First-principles data

Ge6SSe2Te3 in C2, no. 5, +1% biaxial strain in the (001) plane, other dimensions held | MACE-MPA-0 (machine-learned potential) | energy difference ΔE with respect to the unstrained lattice: 1.107 meV per atom | ⟨σ∥⟩ (tension positive): 0.681 GPa
ordered In0.5Ga0.5Se, nanosheet, +2% uniaxial strain along a shortest lattice vector | revPBE | energy difference ΔE with respect to the unstrained lattice: 2.104 meV per atom | uniaxial stress (tension positive): 0.969 N/m
ordered LiTa0.5Nb0.5O3 in R3, no. 146, +2% uniaxial strain along [0001], other dimensions held | PET-OMAD-S (machine-learned potential) | energy difference ΔE with respect to the unstrained lattice: 3.152 meV per atom | uniaxial normal stress (compression negative): 4.748 GPa
ordered Ga0.25Al0.75As in Pm, no. 6, +2.25% shear strain between [001] and [100] | GFN1-xTB (tight binding) | energy difference ΔE with respect to the unstrained lattice: 0.801 meV per atom | shearing stress: 0.513 GPa
LuAlO3 in R3c, no. 161, +0.8% biaxial strain in the (0001) plane | PET-MAD-S 1.6 (machine-learned potential) | energy difference ΔE with respect to the unstrained lattice: 1.936 meV per atom | ⟨σ∥⟩ (tension positive): 3.847 GPa
ordered Sc0.6In0.4N in R-3m, no. 166, +2.4% biaxial strain in the (0001) plane | GGA-PBEsol (remark: doubtful) | energy difference ΔE with respect to the unstrained lattice: 17.62 meV per atom
ordered CrW0.5Mo0.5N2 in Cm, no. 8, -2.4% biaxial strain in the (100) plane | PET-OMat-S (machine-learned potential) | energy difference ΔE with respect to the unstrained lattice: 18.15 meV per atom | ⟨σ∥⟩ (tension positive): -14.35 GPa
ZnTiCO in R3m, +1.5% biaxial strain in the (10-10) plane, other dimensions held | GGA-PBE | energy difference ΔE with respect to the unstrained lattice: 3.539 meV per atom | ⟨σ∥⟩ (tension positive): 2.834 GPa
CSi3 in P3m1, no. 156, -2.4% uniaxial strain along [0001] | GGA-PBEsol (remark: doubtful) | energy difference ΔE with respect to the unstrained lattice: 5.647 meV per atom
ordered Mg0.5Zn0.5SiO3 in R3, no. 146, -1.2% uniaxial strain along [11-20] | r2SCAN meta-GGA | energy difference ΔE with respect to the unstrained lattice: 1.524 meV per atom | uniaxial normal stress (compression negative): -4.585 GPa
YNbO4 in P21/c, no. 14, +1.2% biaxial strain in the (001) plane | r2SCAN meta-GGA | energy difference ΔE with respect to the unstrained lattice: 3.069 meV per atom | ⟨σ∥⟩ (tension positive): 3.366 GPa
ordered Hf0.5Ti0.5N in P4/mmm, no. 123, +2.4% shear strain between [100] and [001] | PET-OMAD-S (machine-learned potential) | energy difference ΔE with respect to the unstrained lattice: 2.279 meV per atom | shearing stress: 2.851 GPa
TiO2-II in Pbcn, no. 60, -0.75% biaxial strain in the (100) plane | MACE-MPA-0 (machine-learned potential) | energy difference ΔE with respect to the unstrained lattice: 1.047 meV per atom | ⟨σ∥⟩ (tension positive): -2.134 GPa
Ta2W2C3N in Fmm2, -3% biaxial strain in the (001) plane | PET-MAD-S 1.6 (machine-learned potential) | energy difference ΔE with respect to the unstrained lattice: 39.95 meV per atom | ⟨σ∥⟩ (tension positive): -20.96 GPa
half-Heusler ScNiBi in F-43m, -2.4% biaxial strain in the (001) plane | GGA-PBEsol | energy difference ΔE with respect to the unstrained lattice: 16.02 meV per atom | ⟨σ∥⟩ (tension positive): -5.586 GPa
SnSi2Ge3 in Imm2, -1.2% biaxial strain in the (001) plane | GGA-PBEsol | energy difference ΔE with respect to the unstrained lattice: 2.852 meV per atom | ⟨σ∥⟩ (tension positive): -1.574 GPa